Relaxed structures from a DFT study of C on Si's site near the interface of Al2O3 on 4H-SiC(0001)

They can include metastable forms and reference structures, such as a clean host or a free molecule. Learned potentials proposed many of the starting structures, and made any amorphous part.

A periodic cell (Al50C76H4O81Si74, charge +1, net moment 1 μB), relaxed in HSE06:
285
Lattice="11.0974 0 0 -0.4268 11.0892 0 0.2194 0.2714 24.2736" pbc="T T T"
C 8.167 0.791 0.129
C 10.317 3.079 0.229
C 7.304 3.743 0.22
C 4.27 4.433 0.181
C 6.473 6.65 0.231
C 0.424 8.203 0.22
C 5.574 9.621 0.188
C 0.047 0.083 0.296
C 5.164 1.512 0.324
C 3.416 7.511 0.289
C 8.667 8.907 0.258
C 2.578 10.474 0.281
C 2.206 2.331 0.375
C 1.28 5.232 0.377
C 9.449 5.975 0.44
Si 6.475 0.259 0.806
Si 8.598 2.517 0.792
Si 5.596 3.267 0.844
Si 4.726 6.185 0.769
Si 6.883 8.395 0.793
Si 0.45 1.835 0.884
Si 7.72 5.447 0.91
Si 1.69 7.013 0.88
Si 3.909 9.205 0.908
Si 0.866 9.892 0.895
Si 8.99 10.675 0.86
Si 3.48 1.066 0.99
Si 2.625 4.05 1.004
Si 9.9 7.696 1
Si 10.696 4.737 1.062
C 6.462 0.294 2.731
C 8.595 2.522 2.725
C 5.591 3.268 2.75
C 4.722 6.22 2.71
C 6.893 8.436 2.717
C 3.465 1.052 2.837
C 0.483 1.798 2.783
C 7.722 5.475 2.803
C 1.74 6.969 2.794
C 3.884 9.201 2.784
C 0.911 9.917 2.793
C 9.015 10.662 2.764
C 2.607 4.02 2.853
C 10.71 4.741 2.895
C 9.865 7.705 2.861
Si 6.886 2.033 3.349
Si 5.175 7.941 3.349
Si 1.747 0.553 3.422
Si 9.861 1.3 3.392
Si 3.904 2.785 3.433
Si 8.987 4.237 3.433
Si 6.006 4.994 3.384
Si 3.034 5.753 3.417
Si 8.14 7.211 3.423
Si 2.191 8.69 3.43
Si 10.295 9.438 3.426
Si 7.309 10.156 3.374
Si 4.337 10.904 3.412
Si 0.9 3.506 3.463
Si 0.048 6.479 3.471
C 1.755 0.551 5.312
C 9.862 1.3 5.297
C 6.883 2.05 5.252
C 3.895 2.771 5.32
C 0.9 3.505 5.341
C 8.999 4.256 5.321
C 6.01 4.996 5.285
C 3.029 5.733 5.314
C 8.125 7.233 5.338
C 5.165 7.931 5.26
C 2.215 8.689 5.345
C 10.302 9.438 5.317
C 7.302 10.159 5.283
C 4.328 10.9 5.306
C 0.044 6.48 5.35
Si 6.463 0.32 5.869
Si 3.465 1.039 5.92
Si 0.473 1.778 5.938
Si 8.577 2.53 5.918
Si 5.606 3.271 5.908
Si 2.61 4.001 5.938
Si 10.712 4.745 5.947
Si 7.713 5.492 5.92
Si 4.736 6.215 5.912
Si 1.758 6.963 5.948
Si 9.848 7.719 5.938
Si 6.819 8.463 5.938
Si 3.948 9.171 5.943
Si 0.919 9.914 5.941
Si 9.01 10.661 5.914
C 6.506 0.51 7.702
C 3.469 1.028 7.804
C 0.478 1.766 7.824
C 8.583 2.545 7.807
C 5.608 3.286 7.798
C 2.607 3.987 7.827
C 10.713 4.746 7.831
C 7.721 5.51 7.804
C 4.73 6.202 7.806
C 1.751 6.958 7.832
C 9.813 7.726 7.816
C 0.958 9.889 7.827
C 9.011 10.653 7.799
C 6.669 8.549 7.892
C 4.107 9.172 7.905
Si 8.175 0.805 8.426
Si 5.159 1.56 8.407
Si 10.289 3.006 8.44
Si 4.313 4.478 8.442
Si 9.428 5.994 8.45
Si 10.742 11.118 8.44
Si 2.188 2.257 8.453
Si 7.308 3.782 8.456
Si 1.326 5.215 8.467
Si 6.413 6.673 8.472
Si 3.461 7.397 8.474
Si 0.454 8.18 8.461
Si 8.514 8.959 8.464
Si 2.672 10.403 8.485
C 5.478 9.216 8.573
C 5.543 9.511 10.06
C 8.107 0.751 10.306
C 5.167 1.524 10.265
C 10.259 2.963 10.319
C 4.325 4.457 10.336
C 9.445 5.989 10.317
C 6.448 6.663 10.331
C 3.431 7.39 10.344
C 0.47 8.145 10.35
C 8.563 8.926 10.32
C 10.721 11.097 10.319
C 2.197 2.254 10.365
C 7.32 3.781 10.367
C 1.317 5.177 10.368
C 2.602 10.408 10.369
Si 6.377 0.212 10.824
Si 0.467 1.742 10.904
Si 8.538 2.479 10.902
Si 5.629 3.234 10.915
Si 10.673 4.706 10.94
Si 6.874 8.385 10.941
Si 3.844 9.118 10.903
Si 8.988 10.644 10.907
Si 3.494 1.045 10.971
Si 2.62 3.978 10.955
Si 7.778 5.526 11.037
Si 4.75 6.186 10.957
Si 1.726 6.89 10.974
Si 9.845 7.708 10.968
Si 0.894 9.861 10.962
H 0.489 1.697 12.378
H 4.727 6.171 12.445
O 5.694 11.139 12.413
O 10.562 4.662 12.521
O 6.859 8.306 12.537
O 3.783 9.168 12.542
O 9.061 10.737 12.533
O 3.674 1.125 12.64
O 8.424 2.426 12.56
O 5.632 3.153 12.583
O 2.789 3.99 12.632
O 1.805 6.848 12.63
O 9.713 7.904 12.612
O 0.877 9.659 12.6
O 7.955 5.745 12.651
Al 4.254 10.708 13.41
Al 8.059 7.452 13.536
Al 4.038 2.877 13.561
Al 9.55 1.039 13.741
Al 9.406 4.101 13.699
Al 1.957 8.431 13.692
Al 10.135 9.429 13.698
Al 6.93 2.444 13.805
Al 2.554 5.379 13.951
O 10.333 2.601 14.141
O 10.468 11.109 14.399
O 2.713 10.068 14.544
O 7.923 1.032 14.566
O 5.199 1.984 14.641
O 7.78 3.812 14.592
O 8.645 8.93 14.597
O 3.941 4.37 14.729
O 2.853 7.046 14.724
O 0.439 8.747 14.778
O 2.034 1.64 14.859
Al 1.088 11.015 14.855
O 1.268 4.516 14.966
Al 0.716 2.765 15.069
O 9.792 5.232 15.066
O 5.143 10.448 15.082
O 7.627 6.829 15.225
Al 7.982 5.166 15.739
Al 6.667 11.172 15.753
Al 0.161 5.472 15.998
Al 3.819 9.6 16.033
Al 4.746 1.381 16.233
Al 8.14 8.389 16.217
Al 4.449 4.381 16.422
Al 2.839 7.152 16.485
O 10.968 2.376 16.642
O 0.978 6.881 16.634
Al 0.369 8.607 16.615
O 0.587 10.665 16.606
O 6.236 4.36 16.755
O 4.528 8 16.808
O 2.307 8.875 16.822
O 6.403 1.367 16.886
O 7.351 10.015 16.882
O 3.472 11.11 16.974
O 4.048 2.763 17.134
O 9.696 8.458 17.145
O 8.9 5.076 17.326
O 3.257 5.524 17.264
Al 0.246 0.93 17.569
O 0.359 4.689 17.644
Al 6.854 2.933 17.7
O 7.288 7.445 17.703
Al 10.048 3.561 17.763
Al 1.935 10.432 17.832
O 8.538 2.622 18.084
Al 5.625 7.78 18.194
O 1.86 1.077 18.371
Al 1.888 5.16 18.423
Al 8.643 6.49 18.366
O 9.665 11.214 18.543
Al 3.278 2.106 18.583
O 0.579 9.06 18.613
Al 7.117 10.314 18.673
O 5.544 9.477 18.884
Al 9.894 9.084 18.978
O 10.638 2.607 19.242
O 2.377 3.543 19.211
O 2.713 9.966 19.317
Al 9.154 1.45 19.401
O 6.166 3.458 19.36
O 9.816 7.253 19.427
O 7.373 0.813 19.543
O 4.602 1.178 19.478
O 5.357 6.46 19.51
O 8.185 9.311 19.61
O 1.696 6.428 19.683
Al 4.309 10.458 19.678
O 8.132 5.521 19.768
Al 1.776 8.422 19.839
Al 6.476 5.118 19.945
Al 1.009 2.839 20.132
Al 5.916 2.05 20.457
O 3.359 8.117 20.635
Al 9.427 6.301 20.929
O 10.199 9.697 20.966
O 1.517 1.366 21.056
Al 4.424 6.884 21.054
O 9.615 1.151 21.206
O 0.68 4.183 21.205
Al 1.508 5.816 21.431
Al 8.508 9.191 21.41
O 4.498 10.318 21.442
Al 11.153 0.258 21.505
O 1.36 9.113 21.522
O 4.418 2.55 21.611
O 3.423 5.467 21.608
O 11.025 6.85 21.737
O 8.273 7.405 21.716
O 7.204 2.34 21.794
O 6.444 5.146 21.783
O 5.716 7.871 21.863
O 9.245 4.705 22.024
O 7.257 10.359 21.974
Al 2.985 1.439 22.139
Al 3.018 9.325 22.056
Al 8.254 0.941 22.382
Al 7.657 3.961 22.522
Al -0.015 8.535 22.531
Al 5.741 9.591 22.494
Al 3.94 4.062 22.621
Al 6.88 6.784 22.573
Al 10.838 4.228 22.745
O 9.351 9.143 23.136
O 2.759 10.962 23.058
O 0.383 0.332 23.158
O 2.612 2.813 23.196
O 1.225 5.272 23.237
O 3.519 8.06 23.156
H 5.356 1.776 23.504
H 9.721 6.296 23.625

A periodic cell (Al50C76H4O81Si74, charge +1, net moment 1 μB), relaxed in HSE06:
285
Lattice="11.0974 0 0 -0.4268 11.0892 0 0.2194 0.2714 24.2736" pbc="T T T"
C 8.161 0.795 0.129
C 10.307 3.08 0.236
C 7.298 3.745 0.226
C 4.269 4.433 0.19
C 6.469 6.653 0.233
C 0.419 8.205 0.211
C 5.569 9.623 0.189
C 0.042 0.089 0.288
C 5.159 1.516 0.328
C 3.413 7.513 0.293
C 8.662 8.911 0.256
C 2.574 10.476 0.28
C 2.201 2.333 0.376
C 1.274 5.231 0.372
C 9.443 5.977 0.439
Si 6.469 0.263 0.807
Si 8.588 2.518 0.802
Si 4.724 6.188 0.776
Si 6.878 8.399 0.794
Si 0.445 1.839 0.885
Si 5.595 3.267 0.858
Si 7.715 5.449 0.915
Si 1.684 7.011 0.869
Si 3.905 9.208 0.911
Si 0.858 9.898 0.882
Si 8.986 10.681 0.855
Si 3.476 1.07 0.991
Si 2.621 4.053 1.006
Si 9.895 7.699 0.994
Si 10.689 4.738 1.062
C 6.456 0.296 2.73
C 8.582 2.524 2.742
C 4.723 6.226 2.718
C 6.891 8.444 2.717
C 3.462 1.059 2.837
C 0.48 1.807 2.783
C 5.593 3.267 2.769
C 7.717 5.479 2.807
C 1.731 6.965 2.777
C 3.876 9.207 2.788
C 0.899 9.929 2.775
C 9.012 10.673 2.756
C 2.604 4.027 2.854
C 10.701 4.742 2.895
C 9.86 7.71 2.855
Si 1.744 0.561 3.417
Si 9.859 1.309 3.394
Si 6.878 2.018 3.382
Si 3.9 2.792 3.439
Si 8.979 4.24 3.441
Si 6.004 4.996 3.397
Si 3.031 5.762 3.416
Si 8.136 7.217 3.422
Si 5.175 7.951 3.357
Si 2.167 8.691 3.399
Si 10.286 9.446 3.413
Si 7.307 10.167 3.367
Si 4.335 10.913 3.414
Si 0.898 3.515 3.464
Si 0.042 6.481 3.462
C 1.754 0.563 5.309
C 9.867 1.317 5.298
C 6.869 2.007 5.314
C 3.894 2.784 5.324
C 0.903 3.521 5.342
C 8.986 4.259 5.331
C 6.008 4.996 5.298
C 3.032 5.751 5.311
C 0.034 6.48 5.34
C 8.123 7.243 5.337
C 5.168 7.958 5.276
C 2.161 8.687 5.29
C 10.289 9.449 5.302
C 7.316 10.176 5.268
C 4.323 10.908 5.308
Si 6.46 0.26 5.934
Si 3.466 1.055 5.92
Si 0.479 1.795 5.938
Si 8.57 2.531 5.928
Si 5.606 3.265 5.927
Si 2.614 4.021 5.939
Si 10.705 4.751 5.947
Si 7.708 5.506 5.933
Si 4.741 6.235 5.919
Si 1.745 6.968 5.939
Si 9.849 7.726 5.924
Si 6.844 8.501 5.936
Si 3.877 9.18 5.886
Si 0.898 9.927 5.922
Si 9.018 10.682 5.906
C 3.692 9.127 7.734
C 3.478 1.053 7.803
C 0.493 1.797 7.825
C 8.56 2.539 7.816
C 5.627 3.24 7.815
C 2.622 4.02 7.828
C 10.703 4.752 7.831
C 7.71 5.551 7.815
C 4.75 6.234 7.806
C 1.731 6.951 7.824
C 9.839 7.732 7.801
C 0.893 9.92 7.806
C 9.027 10.692 7.796
C 6.455 0.096 7.883
C 6.747 8.647 7.887
Si 5.189 1.497 8.446
Si 10.289 3.019 8.442
Si 4.339 4.494 8.446
Si 3.449 7.431 8.443
Si 2.59 10.444 8.441
Si 10.741 11.16 8.441
Si 8.188 0.808 8.453
Si 2.209 2.296 8.452
Si 7.308 3.812 8.464
Si 1.322 5.23 8.467
Si 9.429 6.011 8.45
Si 6.423 6.786 8.474
Si 0.466 8.198 8.451
Si 8.607 8.991 8.451
C 6.021 9.811 8.559
C 5.72 9.73 10.048
C 8.171 0.826 10.321
C 5.194 1.584 10.294
C 10.297 3.014 10.317
C 4.346 4.516 10.339
C 9.464 6.029 10.319
C 6.466 6.736 10.331
C 3.483 7.477 10.325
C 0.495 8.185 10.339
C 8.611 8.97 10.304
C 2.632 10.453 10.329
C 10.759 11.135 10.326
C 2.224 2.3 10.361
C 7.341 3.829 10.376
C 1.345 5.231 10.375
Si 3.958 9.222 10.81
Si 6.452 0.353 10.908
Si 0.499 1.786 10.905
Si 8.586 2.545 10.906
Si 5.643 3.298 10.924
Si 10.697 4.754 10.948
Si 4.772 6.253 10.947
Si 6.907 8.447 10.931
Si 9.028 10.683 10.914
Si 3.514 1.083 10.96
Si 2.644 4.025 10.954
Si 7.786 5.583 11.031
Si 1.773 6.958 10.959
Si 9.873 7.744 10.966
Si 0.937 9.887 10.967
H 0.525 1.741 12.378
H 4.737 6.234 12.434
O 4.075 9.369 12.415
O 6.28 0.366 12.532
O 10.551 4.679 12.527
O 6.9 8.389 12.527
O 9.081 10.747 12.541
O 3.693 1.155 12.63
O 8.475 2.463 12.563
O 5.643 3.206 12.591
O 2.808 4.018 12.635
O 7.93 5.805 12.642
O 1.829 6.904 12.613
O 9.727 7.928 12.611
O 0.914 9.659 12.605
Al 4.372 10.823 13.396
Al 8.051 7.47 13.529
Al 4.067 2.895 13.552
Al 9.418 4.05 13.701
Al 10.113 9.428 13.709
Al 9.586 1.028 13.764
Al 6.944 2.374 13.751
Al 1.858 8.387 13.75
Al 2.572 5.353 13.975
O 10.377 2.581 14.143
O 10.499 11.09 14.402
O 2.714 9.994 14.506
O 7.978 1.031 14.602
O 5.191 1.943 14.62
O 7.777 3.781 14.573
O 8.625 8.942 14.605
O 3.956 4.358 14.743
O 2.822 7.017 14.737
O 0.384 8.692 14.792
Al 1.122 11.006 14.845
O 2.062 1.624 14.874
O 1.282 4.499 14.981
Al 0.744 2.748 15.088
O 9.8 5.191 15.067
O 5.166 10.45 15.075
O 7.644 6.819 15.221
Al 7.989 5.143 15.717
Al 6.689 11.17 15.765
Al 0.159 5.452 16.005
Al 3.822 9.575 15.99
Al 4.746 1.368 16.226
Al 8.135 8.376 16.221
Al 4.455 4.368 16.436
Al 2.837 7.135 16.498
O 10.977 2.354 16.647
Al 0.36 8.586 16.635
O 0.597 10.642 16.595
O 0.974 6.859 16.655
O 6.238 4.349 16.757
O 4.529 7.981 16.792
O 2.306 8.854 16.81
O 6.4 1.361 16.884
O 7.351 10.004 16.895
O 3.471 11.085 16.938
O 4.048 2.747 17.134
O 9.688 8.444 17.151
O 8.897 5.058 17.321
O 3.259 5.509 17.273
Al 0.254 0.902 17.565
O 0.357 4.667 17.648
Al 6.856 2.924 17.697
O 7.282 7.431 17.702
Al 10.046 3.541 17.761
Al 1.951 10.416 17.811
O 8.539 2.601 18.081
Al 5.62 7.766 18.188
O 1.87 1.056 18.359
Al 1.883 5.149 18.426
Al 8.637 6.472 18.361
O 9.673 11.197 18.546
Al 3.276 2.095 18.585
O 0.574 9.04 18.61
Al 7.11 10.298 18.68
O 5.538 9.459 18.885
Al 9.889 9.069 18.982
O 10.634 2.594 19.245
O 2.373 3.531 19.212
O 2.717 9.945 19.3
Al 9.155 1.434 19.399
O 6.164 3.447 19.359
O 9.809 7.237 19.425
O 7.369 0.799 19.544
O 4.599 1.163 19.474
O 5.35 6.45 19.509
O 8.181 9.3 19.615
O 1.695 6.417 19.685
Al 4.306 10.443 19.678
O 8.125 5.51 19.768
Al 1.773 8.413 19.838
Al 6.47 5.107 19.945
Al 1.003 2.833 20.135
Al 5.914 2.039 20.455
O 3.351 8.107 20.643
Al 9.422 6.292 20.928
O 1.517 1.358 21.049
O 10.196 9.684 20.967
Al 4.422 6.877 21.055
O 9.61 1.136 21.202
O 0.672 4.176 21.206
Al 1.504 5.807 21.433
Al 8.502 9.185 21.415
O 4.493 10.31 21.44
Al 11.152 0.249 21.499
O 1.357 9.118 21.518
O 4.416 2.544 21.609
O 3.42 5.461 21.614
O 11.023 6.847 21.734
O 8.273 7.397 21.722
O 7.2 2.334 21.794
O 6.438 5.14 21.785
O 5.714 7.865 21.86
O 9.239 4.698 22.026
O 7.25 10.353 21.976
Al 2.98 1.437 22.138
Al 3.014 9.322 22.058
Al 8.25 0.936 22.382
Al 7.651 3.954 22.526
Al -0.019 8.531 22.523
Al 5.734 9.584 22.496
Al 3.944 4.058 22.626
Al 6.876 6.779 22.575
Al 10.83 4.22 22.748
O 9.347 9.15 23.134
O 2.758 10.962 23.056
O 0.38 0.357 23.151
O 2.612 2.812 23.196
O 1.217 5.264 23.235
O 3.525 8.064 23.16
H 5.353 1.788 23.508
H 9.711 6.294 23.624

A periodic cell (Al50C76H4O81Si74), relaxed in HSE06:
285
Lattice="11.0974 0 0 -0.4268 11.0892 0 0.2194 0.2714 24.2736" pbc="T T T"
C 8.167 0.789 0.13
C 10.314 3.076 0.234
C 7.304 3.74 0.225
C 4.273 4.428 0.189
C 6.475 6.647 0.232
C 0.425 8.2 0.218
C 5.575 9.618 0.189
C 0.048 0.081 0.295
C 5.165 1.51 0.327
C 3.418 7.508 0.289
C 8.668 8.904 0.258
C 2.579 10.471 0.28
C 2.206 2.329 0.376
C 1.28 5.229 0.378
C 9.45 5.972 0.44
Si 6.475 0.256 0.813
Si 8.595 2.513 0.805
Si 4.729 6.183 0.778
Si 6.884 8.393 0.8
Si 0.45 1.833 0.889
Si 5.599 3.26 0.859
Si 7.721 5.443 0.917
Si 1.692 7.009 0.882
Si 3.911 9.202 0.912
Si 0.866 9.89 0.896
Si 8.992 10.673 0.863
Si 3.481 1.064 0.993
Si 2.625 4.047 1.009
Si 9.901 7.693 1.002
Si 10.696 4.734 1.067
C 6.462 0.288 2.73
C 8.588 2.515 2.739
C 4.727 6.217 2.714
C 6.897 8.433 2.718
C 3.466 1.052 2.835
C 0.484 1.798 2.783
C 5.597 3.259 2.765
C 7.723 5.469 2.805
C 1.742 6.966 2.79
C 3.885 9.2 2.784
C 0.912 9.917 2.789
C 9.017 10.661 2.761
C 2.608 4.019 2.854
C 10.708 4.737 2.897
C 9.869 7.702 2.858
Si 1.749 0.553 3.425
Si 9.862 1.298 3.4
Si 6.883 2.011 3.384
Si 3.904 2.783 3.441
Si 8.986 4.23 3.444
Si 6.009 4.988 3.397
Si 3.038 5.754 3.422
Si 8.144 7.206 3.427
Si 5.179 7.942 3.362
Si 2.19 8.689 3.43
Si 10.295 9.437 3.427
Si 7.309 10.155 3.381
Si 4.339 10.904 3.418
Si 0.902 3.506 3.468
Si 0.051 6.476 3.474
C 1.755 0.553 5.31
C 9.866 1.3 5.298
C 6.872 2.002 5.304
C 3.896 2.774 5.321
C 0.905 3.507 5.341
C 8.995 4.243 5.33
C 6.013 4.986 5.293
C 3.036 5.738 5.312
C 0.05 6.475 5.348
C 8.136 7.224 5.33
C 5.173 7.941 5.267
C 2.208 8.69 5.334
C 10.302 9.438 5.312
C 7.31 10.158 5.276
C 4.324 10.902 5.3
Si 6.449 0.261 5.946
Si 3.467 1.044 5.925
Si 0.476 1.78 5.941
Si 8.57 2.514 5.934
Si 5.609 3.256 5.926
Si 2.615 4.009 5.942
Si 7.716 5.49 5.932
Si 4.745 6.223 5.922
Si 9.855 7.715 5.936
Si 6.845 8.466 5.948
Si 0.917 9.916 5.939
Si 9.013 10.663 5.918
Si 10.712 4.741 5.951
Si 1.764 6.967 5.953
Si 3.934 9.184 5.952
C 3.464 1.047 7.803
C 0.482 1.778 7.823
C 8.548 2.503 7.818
C 5.619 3.235 7.808
C 2.615 4.004 7.825
C 10.711 4.743 7.832
C 7.717 5.52 7.808
C 4.745 6.21 7.805
C 1.774 6.976 7.832
C 9.834 7.726 7.808
C 0.948 9.902 7.819
C 9.022 10.665 7.798
C 6.403 0.1 7.86
C 6.724 8.578 7.862
C 4.087 9.228 7.876
Si 8.121 0.747 8.441
Si 5.181 1.486 8.424
Si 2.195 2.277 8.45
Si 10.274 2.996 8.439
Si 4.332 4.48 8.439
Si 9.428 6.001 8.445
Si 6.425 6.758 8.45
Si 8.53 8.966 8.435
C 5.596 9.659 8.424
Si 10.743 11.131 8.436
Si 7.306 3.787 8.456
Si 1.336 5.235 8.463
Si 3.509 7.472 8.454
Si 0.468 8.19 8.453
Si 2.669 10.417 8.456
C 5.586 9.658 10.099
C 8.124 0.786 10.326
C 5.177 1.556 10.284
C 10.271 2.989 10.316
C 4.334 4.488 10.332
C 9.452 6.011 10.313
C 6.454 6.711 10.319
C 3.455 7.439 10.337
C 0.48 8.168 10.344
C 8.574 8.95 10.3
C 10.733 11.118 10.317
C 2.204 2.28 10.36
C 7.327 3.808 10.368
C 1.328 5.207 10.367
C 2.612 10.433 10.351
Si 6.399 0.263 10.885
Si 0.477 1.764 10.897
Si 8.553 2.507 10.895
Si 5.632 3.265 10.907
Si 2.631 4.005 10.943
Si 10.681 4.733 10.934
Si 4.762 6.225 10.937
Si 6.856 8.446 10.91
Si 3.903 9.172 10.871
Si 8.998 10.662 10.897
Si 3.501 1.067 10.96
Si 7.773 5.565 11.021
Si 1.754 6.927 10.957
Si 9.848 7.736 10.951
Si 0.914 9.884 10.951
H 0.499 1.718 12.372
H 4.733 6.195 12.427
O 6.175 0.217 12.505
O 10.56 4.673 12.518
O 6.87 8.357 12.518
O 3.839 9.246 12.52
O 9.078 10.744 12.53
O 3.666 1.155 12.639
O 8.446 2.451 12.561
O 5.638 3.187 12.581
O 2.796 4.013 12.625
O 7.945 5.778 12.641
O 1.826 6.875 12.62
O 9.718 7.925 12.603
O 0.895 9.68 12.596
Al 4.278 10.767 13.406
Al 4.057 2.904 13.54
Al 8.05 7.476 13.507
Al 9.559 1.044 13.737
Al 9.4 4.083 13.68
Al 1.959 8.45 13.679
Al 10.128 9.442 13.68
Al 6.928 2.418 13.77
Al 2.561 5.395 13.934
O 10.344 2.602 14.141
O 10.464 11.111 14.409
O 2.717 10.069 14.548
O 7.946 1.042 14.582
O 5.19 1.994 14.637
O 7.771 3.805 14.58
O 8.644 8.943 14.593
O 3.943 4.385 14.725
O 2.854 7.057 14.721
O 0.441 8.761 14.769
Al 1.085 11.003 14.848
O 2.027 1.626 14.886
O 1.277 4.518 14.961
Al 0.723 2.766 15.068
O 9.793 5.218 15.056
O 5.138 10.48 15.103
O 7.635 6.838 15.215
Al 7.993 5.169 15.71
Al 6.677 11.185 15.758
Al 0.162 5.47 15.983
Al 3.813 9.606 16.029
Al 4.743 1.373 16.22
Al 8.142 8.392 16.205
Al 4.443 4.378 16.414
Al 2.836 7.153 16.479
O 10.965 2.38 16.645
O 0.971 6.884 16.621
Al 0.366 8.61 16.601
O 0.582 10.653 16.609
O 6.223 4.365 16.759
O 4.526 8.003 16.807
O 2.304 8.873 16.828
O 6.397 1.373 16.889
O 7.353 10.019 16.885
O 3.464 11.111 16.985
O 4.04 2.758 17.126
O 9.695 8.461 17.142
O 8.892 5.075 17.315
O 3.251 5.525 17.262
Al 0.24 0.923 17.554
O 0.354 4.694 17.638
Al 6.847 2.941 17.691
O 7.285 7.448 17.701
Al 10.042 3.564 17.757
Al 1.929 10.428 17.835
O 8.531 2.626 18.084
Al 5.623 7.78 18.191
O 1.848 1.074 18.371
Al 1.884 5.157 18.418
Al 8.635 6.484 18.358
O 9.659 11.224 18.539
Al 3.273 2.098 18.571
O 0.577 9.055 18.62
Al 7.119 10.314 18.672
O 5.544 9.476 18.886
Al 9.893 9.073 18.974
O 10.625 2.624 19.249
O 2.372 3.539 19.204
O 2.708 9.967 19.324
Al 9.15 1.457 19.399
O 6.163 3.457 19.361
O 9.811 7.245 19.42
O 7.37 0.812 19.546
O 4.597 1.177 19.479
O 5.356 6.46 19.512
O 8.187 9.31 19.609
O 1.695 6.422 19.685
Al 4.307 10.457 19.677
O 8.128 5.517 19.764
Al 1.775 8.418 19.841
Al 6.473 5.116 19.945
Al 1.005 2.837 20.128
Al 5.915 2.047 20.455
O 3.36 8.113 20.633
Al 9.425 6.296 20.925
O 10.2 9.697 20.964
O 1.514 1.365 21.055
Al 4.425 6.883 21.059
O 9.612 1.15 21.205
O 0.681 4.178 21.209
Al 1.507 5.81 21.434
Al 8.51 9.19 21.411
O 4.5 10.313 21.441
Al 11.15 0.258 21.504
O 1.361 9.104 21.525
O 4.418 2.548 21.613
O 3.424 5.464 21.612
O 11.022 6.847 21.733
O 8.273 7.402 21.713
O 7.203 2.339 21.794
O 6.445 5.145 21.784
O 5.719 7.869 21.863
O 9.243 4.701 22.022
O 7.258 10.357 21.973
Al 2.982 1.439 22.14
Al 3.019 9.323 22.057
Al 8.254 0.94 22.386
Al 7.655 3.957 22.528
Al -0.014 8.529 22.535
Al 5.743 9.589 22.497
Al 3.943 4.059 22.629
Al 6.882 6.783 22.576
Al 10.835 4.224 22.75
O 9.352 9.14 23.134
O 2.758 10.96 23.054
O 0.382 0.335 23.156
O 2.61 2.813 23.195
O 1.222 5.271 23.237
O 3.523 8.055 23.154
H 5.359 1.779 23.507
H 9.719 6.291 23.625
